1. NiCo2S4 [I41/amd], neutral S-on-Ni antisite, 28-atom cell: DFT (LDA) electronic density of states near the Fermi level (within about 0.4 eV) 0.546 states/eV per atom